Computed values

fluorine substituting for oxygen in amorphous InGaZnO4 with a low density of 5.24 g/cm³ by r²SCAN (remark: a learned potential made the glass; not checked against measurements) -> standard deviation over sites of the Fermi level, counted upwards from the conduction band minimum, at which the ion takes two electrons and parts into a neutral O vacancy and a distant ion (charge +1) 0.19 eV